Y on Sc's site in YScO3 in Ibca (site 8c at 0.46 0 0.25) was studied in DD-RSH-CAM, where its (0/-) charge transition level above the VBM equals 6.27 eV and its (0/-) charge transition level below the CBM equals 0.68 eV. The point defect Si_Al in Ru3Al2Si3 in P-1 (lattice site 2i, frac. coords [0.42, 0.67, 0.06]) was studied in DD-RSH-CAM (remark: further charges may be stable), where its (+/0) charge transition level above the VBM equals 0.42 eV and its (+/0) charge transition level below the CBM equals 0.00 eV. Within r2SCAN+rVV10, the (102) facet of ordered Mg0.25Cd0.25Zn0.5Te in I-42m (outermost layer MgCdZn2Te4, subsurface MgCdZn2Te4, from the bulk band edges) is found to have an ionization potential (IP) of 5.59 eV. Within r²SCAN, a substitutionally disordered alloy of Cu2Cd0.5Mn0.5SnS4 in I-42m is found to have a volume of 20.7 Å3/atom. Within r²SCAN, the (40-1) facet of NiCr2Se4 in C2/m (outermost layer a half-occupied layer of Ni, subsurface Se) is found to have a local magnetic moment of the topmost Ni atoms of 0.96 μB and a local magnetic moment of the topmost Cr atoms of 2.71 μB. Within r2SCAN with HSE06 band edges, Si on P's site in BaAu2P4 in Fddd (in the growth that favours it most) is found to have an E_form at the VBM (q = +1) of 1.33 eV, an E_form at the VBM (q = 0) of 1.17 eV and an E_form at the VBM (q = -1) of 1.44 eV. Within HSE, the point defect F_Se in wurtz-kesterite Li2ZnSnSe4 (site at 0.38 0.33 0.25, multiplicity 2, Wyckoff letter a) is found to have a (+/-) charge transition level above the VBM of 1.47 eV and a (+/-) charge transition level below the CBM of 1.10 eV. Y4Al2O9 in P21/c was studied in r²SCAN, where its nearest-neighbour Al–O distance equals 1.73 Å and its nearest-neighbour Y–O distance equals 2.21 Å.